Simulation summary

crystal & symmetry & case & functional & result \\
\hline
Li$_{2}$TaNbO$_{6}$ & R-3 & +2% uniaxial deformation along [1-100] & DFT (PBEsol) & average transverse strain -0.431 % \\
CoNiC₄ & R3̄m & - & PET-OMat-S (machine-learned potential) & atomic volume 7.9 Å^3/atom \\
Si$_{4}$CGe$_{3}$ & Amm2 & -1.5% uniaxial deformation along [100] & DFT (PBEsol) & atomic volume 18.1 Å^3/atom \\
ordered Sn$_{0.125}$Si$_{0.375}$Ge$_{0.5}$ & P3m1 & - & DFT (PBEsol) & atomic volume 23.0 Å^3/atom \\